formula & symmetry & case & functional & remark & result \\
\hline
MoZnInF$_{6}$ & P312 & - & r²SCAN & - & lowest zone-centre optic mode frequency (negative when imaginary) 52.95 cm-1 \\
Ru$_{2}$Ga$_{2}$Ge & P$\bar{3}$m1 & - & MACE-MPA-0 (machine-learned potential) & - & lowest zone-centre optic mode frequency (negative when imaginary) 96.67 cm-1 \\
Mg$_{2}$CdHgZn$_{2}$Te$_{6}$ & P2 & - & PET-OMat-S (machine-learned potential) & - & lowest zone-centre optic mode frequency (negative when imaginary) 11.47 cm-1 \\
CsK2I3 & P-3m1 & - & r²SCAN & - & lowest zone-centre optic mode frequency (negative when imaginary) 38.38 cm-1 \\
InP & I4/m & - & PBEsol & - & lowest zone-centre optic mode frequency (negative when imaginary) 40.99 cm-1 \\
ScIrCu$_{6}$ & Fm$\bar{3}$m & - & PET-MAD-S 1.6 (machine-learned potential) & - & lowest zone-centre optic mode frequency (negative when imaginary) 57.19 cm-1 \\
YRh3B2 & P6/mmm & - & PBEsol & - & lowest zone-centre optic mode frequency (negative when imaginary) 95.20 cm-1; phonon contribution to the basal-plane electrical resistivity at 300 K 72.00 uOhm cm; c-axis resistivity due to electron-phonon scattering at 300 K 11.98 uOhm cm; λ$_{e}$-ph 0.621; mean free path l$_{e}$ of conduction electrons at 300 K 5.468 nm \\
Zr$_{2}$As & I4/mmm & external pressure of 4 GPa & r²SCAN & - & lowest zone-centre optic mode frequency (negative when imaginary) 97.80 cm-1 \\
Au$_{2}$CdSiTe$_{4}$ & I$\bar{4}$2m & - & r²SCAN & - & lowest zone-centre optic mode frequency (negative when imaginary) 10.62 cm-1 \\
Ag$_{2}$NaInI$_{4}$ & P2/m & - & PET-MAD-S 1.6 (machine-learned potential) & - & lowest zone-centre optic mode frequency (negative when imaginary) 11.14 cm-1 \\
AgF & P6$_{3}$/mmc & (0001) plane strained biaxially by +2.4%, remaining dimensions unchanged & PET-OMat-S (machine-learned potential) & - & lowest zone-centre optic mode frequency (negative when imaginary) 42.43 cm-1 \\
LiB & P6$_{3}$/mmc & in the unit cell of IrB & SOGGA & - & lowest zone-centre optic mode frequency (negative when imaginary) -360.0 cm-1 \\
Rb2PdF6 & P-3m1 & at 5 GPa & r²SCAN & - & lowest zone-centre optic mode frequency (negative when imaginary) 102.7 cm-1; ⟨ε$_{∞}$⟩ 2.651; zero-frequency electronic refractive index (directional average) 1.628; birefringence (n$_{e}$ − n$_{o}$) -0.044 \\
InGa4As2Sb3 & Imm2 & -1% biaxial strain in the (001) plane & MACE-MPA-0+D3(BJ) (machine-learned potential) & - & lowest zone-centre optic mode frequency (negative when imaginary) 39.58 cm-1 \\
ordered Cd$_{0.25}$Zn$_{0.75}$O & R3m & (11$\bar{2}$0) plane strained biaxially by -2.4%, remaining dimensions unchanged & PBEsol & - & lowest zone-centre optic mode frequency (negative when imaginary) 25.17 cm-1 \\
Hf$_{2}$CrMn$_{3}$ & R$\bar{3}$m & uniaxially strained by -0.75% along [1$\bar{1}$00] & r²SCAN & doubtful & lowest zone-centre optic mode frequency (negative when imaginary) 139.3 cm-1 \\
RhSn$_{2}$ & I4/mcm & biaxially strained by +1% in the (110) plane & HSE06 & - & lowest zone-centre optic mode frequency (negative when imaginary) 93.94 cm-1 \\
La$_{3}$Y$_{3}$InGa$_{2}$Ge$_{3}$ & C2 & - & r²SCAN & - & lowest zone-centre optic mode frequency (negative when imaginary) 67.82 cm-1 \\
MgInAlSe$_{4}$ & I$\bar{4}$ & (110) plane strained biaxially by +1.5%, remaining dimensions unchanged & r²SCAN & - & lowest zone-centre optic mode frequency (negative when imaginary) 69.65 cm-1; ⟨ε$_{∞}$⟩ 5.250; zero-frequency electronic refractive index (directional average) 2.291 \\
ordered In$_{0.25}$Ga$_{0.5}$Al$_{0.25}$P$_{0.5}$As$_{0.5}$ & Cm & - & PBEsol & - & lowest zone-centre optic mode frequency (negative when imaginary) 51.58 cm-1 \\
TaNO & C2/m & -2.4% biaxial strain in the (001) plane & r²SCAN & - & lowest zone-centre optic mode frequency (negative when imaginary) 83.21 cm-1; ⟨ε$_{∞}$⟩ 6.644; zero-frequency electronic refractive index (directional average) 2.578 \\
CaCdCu4O6 & Pmm2 & +3% biaxial strain in the (100) plane, other dimensions held & r²SCAN & - & lowest zone-centre optic mode frequency (negative when imaginary) 72.35 cm-1 \\
ordered ZnS$_{0.75}$Te$_{0.25}$ & R3m & - & HSE06 & - & lowest zone-centre optic mode frequency (negative when imaginary) 42.81 cm-1 \\
Nb$_{2}$GaC & R3m & - & PBEsol & - & lowest zone-centre optic mode frequency (negative when imaginary) 114.1 cm-1 \\